Calculated properties

Q: What does DFT (PBE) give for a neutral O_i center in Cu1 In2 O4 [Fd-3m] (28-atom simulation cell)?
A: The largest shift of a host atom is 0.367 Å.

Task: estimate the r2SCAN meta-GGA result for a neutral N_i center in chalcopyrite MgSiN2 [I-42d] (32-atom simulation cell).
Answer: largest shift of a host atom 0.629 Å

Task: estimate the DFT (PBEsol) result for a neutral H interstitial in GaAl7N8 [Pmm2] (32-atom cell).
Answer: largest shift of a host atom 0.165 Å

Q: What does DFT (PBEsol) give for a neutral H_i center in As2 Mg1 Na2 Zn1 [P-4m2] (biaxial ε∥ = -2% on (001), 24 atoms/cell)?
A: The largest shift of a host atom is 0.148 Å.

Task: estimate the r2SCAN meta-GGA result for a neutral O_i center in A15 Mo3Os (32-atom simulation cell).
Answer: largest shift of a host atom 0.226 Å

Q: What does DFT (PBEsol) give for a neutral O interstitial in Ti5C2N3 [R-3m] (40-atom cell)?
A: The largest shift of a host atom is 0.211 Å.

Q: What does DFT-LDA give for a neutral Li_i center in Ge1 Si7 [R3m] (biaxial ε∥ = +1% in (0001) ({111} in cubic indices), 32 atoms/cell)?
A: The largest shift of a host atom is 0.094 Å.

Task: estimate the r2SCAN meta-GGA result for a neutral V_O center (site 1 of 3) in low-temperature Li3AsO4 (32-atom simulation cell).
Answer: largest shift of a host atom 0.292 Å

Q: What does DFT (PBEsol) give for a neutral O_i center in Ge1 Sn3 Te4 [R3m] (32-atom simulation cell)?
A: The largest shift of a host atom is 0.456 Å.

Task: estimate the DFT (PBE) result for a neutral H_i center in N3 Ti2 Zr1 [P-3m1] (24-atom simulation cell).
Answer: largest shift of a host atom 0.103 Å

Task: estimate the DFT (PBEsol) result for a neutral O_i center in Ge-I (32-atom simulation cell).
Answer: largest shift of a host atom 0.431 Å

Task: estimate the r2SCAN meta-GGA result for a neutral As_i center in As1 Ga2 Sb1 [P3m1] (36-atom simulation cell).
Answer: largest shift of a host atom 1.338 Å

Q: What does r2SCAN meta-GGA give for a neutral C_i center in MgCu2-type CaAl2 (24-atom simulation cell)?
A: The largest shift of a host atom is 0.352 Å.

Q: What does r2SCAN meta-GGA give for a neutral H interstitial in RuAl2 [I4/mmm] (27-atom cell)?
A: The largest shift of a host atom is 0.199 Å.

Task: estimate the DFT (PBE) result for a neutral O_i center in In1 O8 Si2 Ta1 [I-4m2] (36-atom simulation cell).
Answer: largest shift of a host atom 0.476 Å

Task: estimate the PBE+D3(BJ) result for a neutral Ti interstitial in 1T-TiS2 [P-3m1] (under +1.5% of biaxial strain in the (0001) plane, 27-atom cell).
Answer: largest shift of a host atom 0.116 Å

Task: estimate the DFT (PBEsol) result for a neutral H_i center in Co1 F8 Fe3 [Cmmm] (24-atom simulation cell).
Answer: largest shift of a host atom 0.523 Å

Task: estimate the PBE+D3(BJ) result for a neutral Cd_i center in β-H2CdO2 (+1% biaxial strain in the (0001) plane of the ordered structure, 45-atom supercell).
Answer: largest shift of a host atom 2.115 Å

Task: estimate the DFT (PBEsol) result for a neutral H_i center in Cl1 In1 [Cmcm] (24-atom simulation cell).
Answer: largest shift of a host atom 0.387 Å

Task: estimate the r2SCAN meta-GGA result for a neutral Mg_i center in Mg3 Sn1 [P6_3/mmc] (24-atom simulation cell).
Answer: largest shift of a host atom 0.789 Å

Q: What does DFT (PBE) give for a neutral H_i center in perovskite RbMnF3 (30-atom simulation cell)?
A: The largest shift of a host atom is 0.666 Å.

Task: estimate the DFT (PBEsol) result for a neutral H_i center in Mg1 Se3 Te3 Zn5 [P3m1] (36-atom simulation cell).
Answer: largest shift of a host atom 0.533 Å

Q: What does DFT (PBE) give for a neutral Al_i center in Al2 Ga1 O6 Sc1 [R3] (40-atom simulation cell)?
A: The largest shift of a host atom is 0.834 Å.

Q: What does DFT (PBE) give for a neutral H interstitial in Cs3SbAsI9 [P3m1] (28-atom cell)?
A: The largest shift of a host atom is 0.932 Å.